Calculated properties

| crystal | symmetry | system | method | V/N [Å3/atom] |
|---|---|---|---|---|
| monoclinic titanium orthosilicate | P2 | -1.6% uniaxial strain along [010] | rigid-ion Morse (force field) | 15 |